Computed values

1T-hafnium diselenide (P-3m1), uniaxial strain ∥ [0001]: +3% by optB88-vdW -> electron band mass 0.46 m0
Zn3SeTe2 (C222) by HLE17 -> electron band mass 0.09 m0
perovskite MgGeO3 (Pnma) by AM05 -> electron band mass 0.39 m0
Al3GaBP5 (Cm), uniaxial strain ∥ [001]: -2% by r2SCAN meta-GGA -> electron band mass 0.36 m0
C3H12GaN (R3m) by rVV10 (remark: doubtful) -> electron band mass 2.17 m0
Li4CdN2 (C2/m), -1.2% biaxial strain in the (0001) plane by r2SCAN+D4 (remark: doubtful) -> electron band mass 0.61 m0
Cs2K4I5Br (Amm2), [001], [010] shear strain component = +3.6% by HISS+SOC -> electron band mass 0.37 m0
C6Br4O6Ru2 (C2/m), [100], [010] shear strain component = +2.4% by HSE06+D3 (remark: doubtful) -> electron band mass 3.38 m0
MgBeZn2Se4 (I-42m) by DFT (PBEsol) -> electron band mass 0.15 m0
ZnAs2Te (R3m) by rVV10 (remark: doubtful) -> electron band mass 0.19 m0
montroydite (HgO) (Pnma), -2.4% biaxial strain in the (010) plane, other dimensions held by LMBJ -> electron band mass 1.60 m0
Y2TaNbO8 (P-1) by r2SCAN meta-GGA -> electron band mass 3.61 m0
Zr2PtS6 (C2/m), at a pressure of 6 GPa by optB88-vdW (remark: doubtful) -> electron band mass 0.74 m0
Ba2MgB2O6 (R-3m) by WC -> electron band mass 0.50 m0
Zr2SnS6 (P-3m1), (0001) plane strained biaxially by -2.4% by HSE06+D3 -> electron band mass 0.54 m0
K2O (R-3m) by HSE06 hybrid DFT -> electron band mass 0.63 m0
Ca2SiSe4 (P21/m) by TM -> electron band mass 0.60 m0
Ag2InBiI6 (R3), on the lattice of K2InBiI6 by mBEEF -> electron band mass 0.51 m0
KMgBiCl6 (P312), at a pressure of 3 GPa by HSE06 hybrid DFT -> electron band mass 1.12 m0
Cu2CdSiTe4 (Ama2) by PBEsol+D3(BJ) (remark: doubtful) -> electron band mass 0.23 m0
C10H4F3NO2S (P21/c) by optB88-vdW -> electron band mass 8.60 m0
BaSr3SeTe3 (Amm2), under biaxial strain of +2% in the (010) plane, other dimensions fixed by mTASK (remark: doubtful) -> electron band mass 0.40 m0
sulphur (P21/c), (010) plane strained biaxially by +2% by rev-vdW-DF2 (remark: doubtful) -> electron band mass 1.71 m0
CuAgSbO3 (Pc) by AM05 -> electron band mass 1.74 m0